Computed values

## decomposition of SiH2I2* into SiHI2* and H* over Ni/Si-terminated NiSi(010) (lattice constants ordered b < a < c)
harmonic transition-state theory on RPBE//rev-vdW-DF2 results
remark: a bond is so stretched that an adsorbate may be little more than its pieces
log10 of the backward rate constant in s⁻¹ (300 °C, per site at unit coverages): 8.8

## the reaction Al(C2H5)2* + CuCl* → Al(C2H5)2Cl* + Cu* on Al-terminated θ-CuAl2(001)
harmonic transition-state theory on rev-vdW-DF2 results
remark: this method missed its lab check on barriers; the surface itself rearranges
log10 of the backward rate constant in s⁻¹ (300 °C, per site at unit coverages): 5.8

## the reaction SiCl3CH2CHCH2* → SiCl2CH2CHCH2* + Cl* on Co/Si-terminated CoSi(100)
harmonic transition-state theory on r2SCAN+rVV10//rev-vdW-DF2 results
remark: the same calculation in rev-vdW-DF2 missed its lab check on barriers; DFT didn't follow the whole path; the slab's lower magnetic state isn't used
log10 of the backward rate constant in s⁻¹ (300 °C, per site at unit coverages): -0.4
log10 of the reaction probability per collision from the gas (300 °C): 0.0

## MoO(HCl)(NH2)* → MoO(NH2)* + HCl* on the Mo/N-terminated β-Mo2N(001) surface
harmonic transition-state theory on r2SCAN+rVV10//rev-vdW-DF2 results
remark: the same calculation in rev-vdW-DF2 missed its lab check on barriers; only an estimate, as no saddle converged
log10 of the backward rate constant in s⁻¹ (300 °C, per site at unit coverages): 4.4

## reaction Rh(MeCp)(chd)* → Rh(cyclo[C(CH2)CHCHCHCH])(chd)* + H* on Rh(211), chd: 1,3-cyclohexadiene
harmonic transition-state theory on optB88-vdW//rev-vdW-DF2 results
remark: the same calculation in rev-vdW-DF2 missed its lab check on barriers; a bond is so stretched that an adsorbate may be little more than its pieces
log10 of the backward rate constant in s⁻¹ (300 °C, per site at unit coverages): -5.4

## the reaction CH3* → CH2* + H* on Mo(110) precovered with 5.3 CH3 per nm², 1.12 nm² cell
harmonic transition-state theory on optB88-vdW//rev-vdW-DF2 results
remark: the same calculation in rev-vdW-DF2 missed its lab check on clean surfaces' barriers; the layer rearranges into a higher form than its reference, and a lower one may exist
log10 of the backward rate constant in s⁻¹ (300 °C, per site at unit coverages): 4.3

## SiI4* → SiI3* + I* on the Si-terminated NiSi2(111) surface
harmonic transition-state theory on optB88-vdW//rev-vdW-DF2 results
remark: the same calculation in rev-vdW-DF2 missed its lab check on barriers
log10 of the backward rate constant in s⁻¹ (300 °C, per site at unit coverages): 2.4
log10 of the reaction probability per collision from the gas (300 °C): 0.0

## the reaction ring-C6* → chain-C6* on Ru/Si-terminated CsCl-type RuSi(110), chain-C6: a chain of bare carbon atoms, ring-C6: a ring of bare carbon atoms
harmonic transition-state theory on RPBE//rev-vdW-DF2 results
log10 of the backward rate constant in s⁻¹ (300 °C): -3.0